Simulation summary

We ran DD-r2SCANH on S replacing Br in PdSe$_6$Br$_2$ (P$\bar{1}$) (1 in 6) (remark: doubtful) and found that its theoretical widest gap near the Fermi level is 0.871 eV.
As measured, CaSiO3 (Pm-3m) has a bulk modulus of 232 GPa (cubic perovskite, extrapolated to zero pressure, with K' = 4.8, multiple-anvil P-V-T). When cubic CaSiO$_3$ perovskite is calculated with DFT (PBEsol), the bulk modulus is 231 GPa.
We ran SOGGA11 on BiAu$_3$Na$_2$RbSb (R3m) and found that its volume is 29.1 Å³/atom.
When Co replacing Ni in nickel silicide (NiSi$_2$) (I4/mmm) (under -0.75% of biaxial strain in the (001) plane, 1 in 8) is calculated with DFT (LDA), the density of states within about 0.4 eV of the Fermi level is 0.250 states/eV per atom.